Simulation summary

zinc-blende ZnTe, (110) facet, t_film = 13.1 Å
functional: PBE
CBM depth below vacuum: 3.64 eV
measured: ZnTe (F-43m): electron affinity 3.5 eV (approximate value)